First-principles data

When C₃₀H₃₄N₈O₈ (space group P-1) is calculated with r2SCAN+rVV10, the DOS effective mass m_d* of the conduction band is 11 m0, the CB effective density of states at 300 K is 9.4e+20 cm^-3, the energy offset of the second conduction band from the first is 0.01 eV, the effective mass of holes is 20 m0, the m_dh* is 13 m0 and the effective density of states in the valence band at 300 K is 1.1e+21 cm^-3.
When BaCa2CdBr8 (space group P2/m) is calculated with r2SCAN+rVV10, the DOS effective mass m_d* of the conduction band is 0.57 m0, the CB effective density of states at 300 K is 1.1e+19 cm^-3, the energy offset of the second conduction band from the first is 1.43 eV, the effective mass of holes is 5.6 m0, the m_dh* is 8.2 m0 and the effective density of states in the valence band at 300 K is 5.9e+20 cm^-3.
When Sr₂NiCu₃Si₂ (space group P3m1) is calculated with r2SCAN (remark: metallic, and in good metals electrons carry most of the heat), the Pugh's ductility index (B/G) is 2.00, the v_l is 4.88 km/s, the shear sound velocity is 2.67 km/s, the average sound speed v_avg is 2.98 km/s, the T_D is 331 K and the lower limit of lattice thermal conductivity is 0.79 W/m-K.
When CsCuZrTe₂S (space group Cmcm) is calculated with HSE06, the calculated electronic band gap is 0.44 eV.
We ran r2SCAN on Cu₂ZrTe₂S (space group C2/m) and found that its DOS effective mass m_d* of the conduction band is 1.3 m0, its CB effective density of states at 300 K is 3.7e+19 cm^-3, its energy offset of the second conduction band from the first is 0.45 eV, its effective mass of holes is 0.35 m0, its m_dh* is 0.60 m0 and its effective density of states in the valence band at 300 K is 1.2e+19 cm^-3.
When Bi₂SnSe₄ (space group R-3m) is calculated with r2SCAN+rVV10, the minimum bismuth–selenium bond distance d_min is 2.85 Å and the minimum tin–selenium bond distance d_min is 2.98 Å.
When Zr2Rh3Zn (space group P-3m1) is calculated with r2SCAN, the plasma frequency ω_p is 3.60 eV, the v_F,rms is 3.44 ×10⁵ m/s, the product of resistivity and mean free path is 14.2 ×10⁻¹⁶ Ω m², the minimum plasma energy ħω_p is 3.50 eV, the maximum plasma frequency is 3.65 eV and the ρλ product along the best axis is 14.0 ×10⁻¹⁶ Ω m².
When BaZnGe (space group P6₃/mmc) is calculated with r2SCAN, the bulk resistivity times mean free path along the axis where the product is largest is 151 ×10⁻¹⁶ Ω m².
When LaBr₂Cl (space group P2₁/m) is calculated with r2SCAN+rVV10, the mean atomic volume is 29.2 A^3/atom.
When CsN₃S₂O₄ (space group P2₁/c) is calculated with r2SCAN, the m_h at 10° to [001] is 5.5 m0 and the hole effective mass at 10° from the normal to the bc plane is 13 m0.
When Ba₃PbBr₄F₄ (space group P4mm) is calculated with r2SCAN + SOC, the r2SCAN+SOC band gap is 3.62 eV.
We ran r2SCAN on Sr3CoN3 (space group P63/m) and found that its mean Sr Bader volume is 19.6 Å³, its mean Co Bader volume is 14.8 Å³ and its mean N Bader volume is 19.6 Å³.